First-principles data

| Compound | Space group | Case | Method | Remark | Result |
|---|---|---|---|---|---|
| an extra Sb atom in organosilicate glass (SiCOH) with one methyl group to each Si | - | charge +1, mean over cells' lowest sites | DFT (r2SCAN) | this method missed its lab check; the glass is a bond-switching model | nearest-neighbor distance of Sb 1.72 Å |
| AlAs | F4̄3m | Sb substituting for As at the (110) antiphase boundary, after sliding sideways from the ideal structure, charge 0 | DFT (r2SCAN) | - | nearest-neighbour distance of Sb at the site closest to the fault plane 2.609 Å; shortest bond length of Sb in the bulk-like region away from the fault 2.603 Å; relaxation volume at a bulk-like site far from the fault plane 11.6 Å^3 |
| an extra Sb atom in amorphous SiO2 | - | charge +2, mean over cells' lowest sites | DFT (r2SCAN) | this method missed its lab check; a learned potential made the glass | nearest-neighbor distance of Sb 2.11 Å |
| an extra Sb atom in hydrogenated amorphous silicon nitride (SiN:H) with 20% H | - | charge 0, mean over cells' lowest sites | DFT (r2SCAN) | this method missed its lab check; the glass is a bond-switching model | nearest-neighbor distance of Sb 1.92 Å |
| Si | Fd3̄m | Sb_Si at the perfect screw dislocation, Burgers vector 1/2⟨110⟩, line along ⟨110⟩, core structure: glide set, reconstructed with a double period, one defect per 15.4 Å of line | DFT (r2SCAN) | - | shortest interatomic distance from Sb in the bulk crystal (charge state +1) 2.56 Å; q_Löwdin(Sb), bulk, defect charge +1 0.34 e |
| Sb interstitial in hydrogenated amorphous silicon carbonitride (a-SiCN:H, 39 at.% H) | - | charge -1, mean over cells' lowest sites | DFT (r2SCAN) | this method missed its lab check; the glass is a bond-switching model | nearest-neighbor distance of Sb 2.08 Å |
| W | Im3̄m | Sb_W at the 71° mixed 1/2⟨111⟩ dislocation, Burgers vector 1/2⟨111⟩, line along ⟨111⟩, glide plane (110), one defect per 8.2 Å of line | DFT (PBEsol) | - | dNN(Sb) in the bulk 2.78 Å; Lowdin charge of Sb, bulk 0.13 e |
| an extra Sb atom in porous organosilicate glass (SiCOH) with two methyl groups to three Si | - | charge +2, mean over cells' lowest sites | DFT (r2SCAN) | this method missed its lab check; the glass is a bond-switching model | nearest-neighbor distance of Sb 2.14 Å |